DFT results

Task: estimate the PBE+U result for hexagonal CrCsO6Te2 [P6_3mc].
Answer: magnetic moment 0.3 μB per atom

Task: estimate the GGA-PBE result for fluorite-type Al2Cu [Fm-3m].
Answer: density of states within about 0.2 eV of the Fermi energy 0.285 states/eV per atom and Fermi velocity averaged over the Fermi surface 11.40 10⁵ m/s

Task: estimate the rev-vdW-DF2 result for Cd2SSe [R-3m] (remark: doubtful).
Answer: density of states within about 0.2 eV of the Fermi energy 0.133 states/eV per atom

Q: What does DFT-LDA give for rhombohedral AlLa2N4Sc [R3m] (remark: doubtful: it includes the strain energy of another functional's geometry)?
A: The ΔHf is -1.5 eV per atom.

Task: estimate the r²SCAN result for tetragonal Ba2O6RuTi [P4/mmm] (at 6 GPa).
Answer: magnetic moment 0.2 μB per atom

Q: What does vdW-DF2 give for trigonal manganese bromide (MnBr2) [P-3m1] (on the lattice of CoBr2)?
A: The largest single-site spin moment (m_max) is 4.629 μB.
In experiments on unstrained MnBr2 (CdI2 type, P-3m1), the ordered moment is 5 μB (for Mn).

Task: estimate the GGA-PBE result for wurtzite tin carbide [P6_3mc] (-0.75% biaxial strain in the (0001) plane).
Answer: direction-averaged hole mass mh (harmonic mean) 0.220 m_0, E_strain 1.996 meV/atom and half-trace of the in-plane stress tensor (compression negative) -2.463 GPa

Q: What does GFN1-xTB (tight binding) give for monoclinic ordered WSe0.25S1.75 [Cm] (-0.8% biaxial strain in the (100) plane) (remark: doubtful)?
A: The me* is 0.72 m_0.